Simulation summary

a-SiO₂ slab with 4.1 surface OH per nm², reaction [C6H4N3]* + Ru(EtCp)2 → EtCp* + [C6H4N3]Ru(EtCp) (Ru(EtCp)2 = bis(ethylcyclopentadienyl)ruthenium) at a full inhibitor layer of benzotriazole (bound by benzotriazole + OH* → C6H4N3* + H2O; 2.1 per nm²), supercell area of 1.45 nm²
functional: r²SCAN+rVV10
remark: not checked against measurements; one patch of a glass that a learned potential made; the slab has a lower form
ΔE, separated reactants → separated products: 2.85 eV

P-decorated (10-12)[1-210] symmetric tilt grain boundary in hcp Ru, sitting substitutionally on Ru positions, solute excess counted as 1.46 solute atoms per nm²
functional: r2SCAN
min. P-Ru interatomic distance, d_min: 2.47 Å
Bader charge of the P solute: -0.32 e
segregation-induced normal expansion of the grain boundary, relative to the undecorated boundary: -0.06 Å